First-principles data

| formula | symmetry | method | result |
|---|---|---|---|
| FeIr2Al4 | R-3m | r2SCAN | imaginary dielectric function ε$_{2}$ (interband only) at 3 eV 9.6; imaginary dielectric function ε$_{2}$ (interband only) at 5 eV 7.6 |
| orthorhombic Gd$_{5}$Si$_{4}$ | Pnma | r2SCAN | imaginary dielectric function ε$_{2}$ (interband only) at 0.5 eV 33; imaginary dielectric function ε$_{2}$ (interband only) at 0.75 eV 21; imaginary dielectric function ε$_{2}$ (interband only) at 1 eV 11; imaginary dielectric function ε$_{2}$ (interband only) at 1.25 eV 14; imaginary dielectric function ε$_{2}$ (interband only) at 1.5 eV 16; imaginary dielectric function ε$_{2}$ (interband only) at 2 eV 16 |
| tetragonal Eu$_{2}$O$_{2}$Te | I4/mmm | r2SCAN | imaginary dielectric function ε$_{2}$ (interband only) at 3 eV 0.55; imaginary dielectric function ε$_{2}$ (interband only) at 5 eV 5.5 |
| orthorhombic Zr$_{3}$Cu$_{2}$Zn$_{9}$ | Immm | r2SCAN | imaginary dielectric function ε$_{2}$ (interband only) at 3 eV 11; imaginary dielectric function ε$_{2}$ (interband only) at 5 eV 13 |
| orthorhombic MoPd$_{4}$Pt$_{3}$ | Pmmn | r2SCAN | imaginary dielectric function ε$_{2}$ (interband only) at 0.5 eV 124; imaginary dielectric function ε$_{2}$ (interband only) at 0.75 eV 103; imaginary dielectric function ε$_{2}$ (interband only) at 1 eV 82; imaginary dielectric function ε$_{2}$ (interband only) at 1.25 eV 73; imaginary dielectric function ε$_{2}$ (interband only) at 1.5 eV 71; imaginary dielectric function ε$_{2}$ (interband only) at 2 eV 38 |
| monoclinic ordered Y$_{3}$GeTe$_{1.5}$Se$_{0.5}$ | C2/m | r2SCAN+rVV10 | imaginary dielectric function ε$_{2}$ (interband only) at 3 eV 7.1; imaginary dielectric function ε$_{2}$ (interband only) at 5 eV 9.4 |
| Rb2Zn5Sb4 | Cmcm | r2SCAN+rVV10 | imaginary dielectric function ε$_{2}$ (interband only) at 0.5 eV 0.46; imaginary dielectric function ε$_{2}$ (interband only) at 0.75 eV 0.77; imaginary dielectric function ε$_{2}$ (interband only) at 1 eV 2.4; imaginary dielectric function ε$_{2}$ (interband only) at 1.25 eV 6.2; imaginary dielectric function ε$_{2}$ (interband only) at 1.5 eV 12; imaginary dielectric function ε$_{2}$ (interband only) at 2 eV 14 |
| orthorhombic Y$_{2}$RhSb | Amm2 | r2SCAN | imaginary dielectric function ε$_{2}$ (interband only) at 3 eV 12; imaginary dielectric function ε$_{2}$ (interband only) at 5 eV 9.8 |
| orthorhombic Sc$_{2}$ZrN$_{2}$ | Immm | r2SCAN | imaginary dielectric function ε$_{2}$ (interband only) at 3 eV 5.1; imaginary dielectric function ε$_{2}$ (interband only) at 5 eV 5.0 |
| tetragonal MgPd$_{7}$As$_{2}$Te$_{2}$ | I4/mmm | r2SCAN | imaginary dielectric function ε$_{2}$ (interband only) at 3 eV 8.7; imaginary dielectric function ε$_{2}$ (interband only) at 5 eV 4.0 |
| hexagonal YMg$_{5}$ | P6/mmm | r2SCAN | imaginary dielectric function ε$_{2}$ (interband only) at 3 eV 8.1; imaginary dielectric function ε$_{2}$ (interband only) at 5 eV 1.9 |
| NiRhIr2 | I-4m2 | r2SCAN | imaginary dielectric function ε$_{2}$ (interband only) at 0.5 eV 127; imaginary dielectric function ε$_{2}$ (interband only) at 0.75 eV 95; imaginary dielectric function ε$_{2}$ (interband only) at 1 eV 84; imaginary dielectric function ε$_{2}$ (interband only) at 1.25 eV 75; imaginary dielectric function ε$_{2}$ (interband only) at 1.5 eV 63; imaginary dielectric function ε$_{2}$ (interband only) at 2 eV 41 |
| tetragonal LaAu$_{4}$In$_{2}$ | I4/mmm | r2SCAN | imaginary dielectric function ε$_{2}$ (interband only) at 0.5 eV 58; imaginary dielectric function ε$_{2}$ (interband only) at 0.75 eV 53; imaginary dielectric function ε$_{2}$ (interband only) at 1 eV 37; imaginary dielectric function ε$_{2}$ (interband only) at 1.25 eV 41; imaginary dielectric function ε$_{2}$ (interband only) at 1.5 eV 36; imaginary dielectric function ε$_{2}$ (interband only) at 2 eV 27 |
| hexagonal SrIr$_{2}$In$_{9}$ | P6/mmm | r2SCAN | imaginary dielectric function ε$_{2}$ (interband only) at 0.5 eV 15; imaginary dielectric function ε$_{2}$ (interband only) at 0.75 eV 17; imaginary dielectric function ε$_{2}$ (interband only) at 1 eV 26; imaginary dielectric function ε$_{2}$ (interband only) at 1.25 eV 36; imaginary dielectric function ε$_{2}$ (interband only) at 1.5 eV 45; imaginary dielectric function ε$_{2}$ (interband only) at 2 eV 30 |
| CuAu12Zn3 | P4/mmm | r2SCAN | imaginary dielectric function ε$_{2}$ (interband only) at 0.5 eV 142; imaginary dielectric function ε$_{2}$ (interband only) at 0.75 eV 38; imaginary dielectric function ε$_{2}$ (interband only) at 1 eV 16; imaginary dielectric function ε$_{2}$ (interband only) at 1.25 eV 8.5; imaginary dielectric function ε$_{2}$ (interband only) at 1.5 eV 5.8; imaginary dielectric function ε$_{2}$ (interband only) at 2 eV 3.1 |
| cubic Sr$_{2}$Mg$_{6}$IrPt | Fm$\bar{3}$m | r2SCAN | imaginary dielectric function ε$_{2}$ (interband only) at 0.5 eV 21; imaginary dielectric function ε$_{2}$ (interband only) at 0.75 eV 28; imaginary dielectric function ε$_{2}$ (interband only) at 1 eV 8.8; imaginary dielectric function ε$_{2}$ (interband only) at 1.25 eV 6.8; imaginary dielectric function ε$_{2}$ (interband only) at 1.5 eV 7.4; imaginary dielectric function ε$_{2}$ (interband only) at 2 eV 16 |